Task: estimate the LAK on r2SCAN geometries result for a metal with a share of the trapped electrons at interstitial H (charge -1; with two electrons trapped on metals) in amorphous InGaZnO4 of low density (4.75 g/cm³) (remark: such values missed their lab check, which had only other elements; a learned potential made the glass; some sites may ionize in a larger cell; some sites include a lasting rearrangement of the glass; most sites are probably less stable than at charge +1).
Answer: size of the quadrupole coupling C_Q of ¹¹⁵In (mean over 33 sites where that is In) 312 MHz, size of the quadrupole coupling C_Q of ¹¹⁵In (lowest of 33 sites where that is In) 154 MHz, size of the quadrupole coupling C_Q of ¹¹⁵In (highest of 33 sites where that is In) 487 MHz, scatter (1σ) of the size of the quadrupole coupling C_Q of ¹¹⁵In (over 33 sites where that is In) 83 MHz and size of the quadrupole coupling C_Q of ¹¹⁵In (mean over the 18 sites where it's bonded to 3 O) 317 MHz

Task: estimate the ωB97M-V/SMD//B3LYP-D4 with no outer waters result for [Co(C8H4O4)(H2O)5] in water (octahedral, quartet, ligand bound by 1 carboxyl O; ligand, in any protonation state: phthalate).
Answer: HOMO energy -9.102 eV, LUMO energy (may be a diffuse state) 0.582 eV, continuum solvation energy -231.0 kJ/mol and dipole moment 17.79 D

Q: What does harmonic transition-state theory on optB88-vdW//rev-vdW-DF2 give for Ir(211): BH2OC(CF3)(CHC(CF3)(O))* -> BHOC(CF3)(CHC(CF3)(O))* + H* (remark: the same calculation in rev-vdW-DF2 missed its lab check on barriers; the barrier may be far too high, as the path may not begin at the reactant's lowest pose)?
A: The log10 of the backward rate constant in s⁻¹ (300 °C, per site at unit coverages) is 4.1.

Task: estimate the r2SCAN+rVV10 result for a surface O atom (bonded to H and Zr, and to Si of the adsorbate; 0.6 Å above the adsorbate-free surface's top heavy atom) beside intact adsorbed SiH4 on OH-terminated m-ZrO2(-111) (4.5 bridging OH nm⁻²) (coverage 0.75 per nm²) (remark: a bond of the surface opens).
Answer: bond length O-H 0.96 Å, bond length O-Zr 2.20 Å and bond length O-Si (to the adsorbate) 1.82 Å

Task: estimate the r2SCAN + transition-state theory with a kT/h prefactor result for a Si dangling bond (backed by one Ge, one O and one Si) near the interface of HfO2/SiO2 on Si0.5Ge0.5(001) strained to Si (0.4 Å into the Si0.5Ge0.5 from interface 4, the lower (001) face of Si0.5Ge0.5 against SiO2, total charge 0, reaction: among the atoms of Si• + HF, a step that breaks Hf-F and forms Si-F) (remark: one path at one site in one model; a more direct path may be much lower; the products have a lower arrangement; not checked against measurements).
Answer: log10 of the reverse rate per second (at 125 °C) 2.8 and log10 of the reverse rate per second (at 400 °C) 7.2

Q: What does DFT-r2SCAN give for the 11 O atoms (those within 4 Å of the defect) at interstitial H (charge -1; as H on metal; nearest metals Ga at 1.6 Å, Ga at 2.4 Å, Zn at 3.0 Å, Zn at 3.2 Å and Zn at 3.3 Å) in Ga-Zn-O in the amorphous phase (Ga:Zn at. ratio 1:2) (remark: not checked against measurements; a learned potential made the glass; usually not the lowest form at this charge; includes a lasting rearrangement of the glass; without the cell's charged background, about 0.2 eV higher per unit of positive charge)?
A: The mean initial-state O 1s binding-energy shift (relative to the same atoms without the defect) is -0.01 eV.

Task: estimate the RPBE//rev-vdW-DF2 result for adsorbed NbCl5 on the silicon-terminated (10-12) surface of NbSi2 already bearing 6.5 CH3 per square nanometer (1.53 nm² cell) (remark: may include a further rebuilding of the surface; a rough estimate, and no saddle; the path's top lies elsewhere).
Answer: energy to press the molecule through the layer, relative to the gas 2.89 eV

Q: What does r2SCAN ΔSCF give for the O atom (of those within 4 Å) whose 1s level changes most at an O vacancy holding one H (charge +1) in Ga-Zn-O in the amorphous phase (Ga:Zn at. ratio 1:1) (remark: not checked against measurements; a learned potential made the glass; some sites include a lasting rearrangement of the glass)?
A: The scatter (1σ) of the core-level O 1s binding-energy shift (over 24 sites) is 0.33 eV.

Task: estimate the r2SCAN+rVV10 result for fluorinated bixbyite Y2O3(111), with 3.1 bridging F per nm², after adsorbing 1.0 HF per nm² (1.94 nm² cell).
Answer: mean Bader charge before the modification (surface Y bonded to 1 F of the added atoms) 2.22 e, mean Bader charge after the modification (surface Y bonded to 1 F of the added atoms) 2.25 e, mean length of the intact back bonds to F, O before the modification (surface Y bonded to 1 F of the added atoms) 2.269 Å and mean length of the intact back bonds to F, O after the modification (surface Y bonded to 1 F of the added atoms) 2.309 Å

Task: estimate the PW6B95-D3(BJ)//ωB97X-D3(BJ) result for the gas-phase protolysis Pt(CH3)2CpCl + HCl → Pt(CH3)CpCl2 + CH4 (remark: the same calculation in ωB97M-V missed its lab check on transition metals' reaction enthalpies).
Answer: reaction enthalpy at 298 K -52.3 kJ/mol

Task: estimate the r2SCAN molecular dynamics result for the recoil ejection of SiF from the surface of Si(100)-(2×1), with one F on each dimer atom (kick 50° from the outward normal at a random open azimuth to the group SiF as a whole, which has 3 Si-Si bonds to the surface and whose Si lies 1.51 Å below the highest atom, 1.18 nm² cell at 0 K, one trajectory after a recoil of 7.925 eV, the departing fragment being the kicked atoms with any ligands that hung on them, less any that have broken away) (remark: may be off, as the trajectory didn't conserve energy well).
Answer: force pulling the departing fragment back (at 226.94 fs) 1.74 eV/Å and force pulling the departing fragment back (at 282.51 fs) -3.00 eV/Å

Task: estimate the harmonic transition-state theory on rev-vdW-DF2 result for N2H4* decomposition to NH2NH* and H* on the (10-15) face of ruthenium carrying 1.8 acetylacetonate groups per square nanometer (1.69 nm² cell, acac: acetylacetonate) (remark: this method missed its lab check on clean surfaces' barriers).
Answer: log10 of the forward rate constant in s⁻¹ (200 °C) 6.1, log10 of the forward rate constant in s⁻¹ (300 °C) 7.3, log10 of the forward rate constant in s⁻¹ (400 °C) 8.2 and log10 of the backward rate constant in s⁻¹ (300 °C, per site at unit coverages) 4.7

Q: What does r2SCAN + T-matrix and Boltzmann transport give for interstitial As in wurtzite GaN in P63mc (charge +3, no free-carrier scattering, 1e20 defects/cm³, averaged over directions) (remark: this method missed its lab check on dopants that give free carriers; the defect's scattering is probably a little low)?
A: The lattice thermal conductivity at 200 K is 90.5 W/(m K), the lattice thermal conductivity at 400 K is 55.7 W/(m K) and the lattice thermal conductivity at 600 K is 43.2 W/(m K).

Q: What does r2SCAN + T-matrix and Boltzmann transport give for Na in an interstitial position in β-trisilicon tetranitride (charge +1, no free-carrier scattering, 1e20 defects/cm³) (remark: this method missed its lab check on dopants that give free carriers; the defect's scattering is probably a little low; this method makes the pure crystal's conductivity far too high; rough, as an atom is too loosely held to be harmonic)?
A: The mean phonon-defect scattering rate (2 THz) is 0.91 ns⁻¹, the mean phonon-defect scattering rate (3 THz) is 13 ns⁻¹, the mean phonon-defect scattering rate (4 THz) is 9.3 ns⁻¹, the mean phonon-defect scattering rate (6 THz) is 29 ns⁻¹, the mean phonon-defect scattering rate (8 THz) is 81 ns⁻¹ and the mean phonon-defect scattering rate (12 THz) is 37 ns⁻¹.

Task: estimate the DFT-HSE06 result for near-interface H interstitial in SiO2/Si(001) (0.5 Å into the Si from interface 1, bonded to 1 O at charge +1, bonded to 1 Si at charge -1) (remark: one site in one model; shallow levels aren't counted; its depth differs with its charge).
Answer: stable charge with the Fermi level at the VBM of Si 1 e and stable charge with the Fermi level at the CBM of Si -1 e

Q: What does PBEsol ΔSCF on r2SCAN+rVV10 geometries give for a surface Zn atom (bonded to 3 O, and to N of the adsorbate; 1.2 Å below the adsorbate-free surface's top heavy atom; one of 2 alike) beside the adsorbed product of the step O-H* + Hf(NMe2)4 → O-Hf(NMe2)3* + HNMe2 on hydroxylated wurtzite ZnO(0001) surface with 5.6 OH per nm² in bridge sites (coverage 0.92 per nm²) (remark: its lab check passed, but had no case like this; the slab has an unscreened polarization field; the slab's own field lowers the top's lines by roughly 0.2 eV against the substrate's; the product may have lower forms)?
A: The core-level Zn 2p3/2 binding-energy shift (relative to the substrate's own line) is 0.03 eV.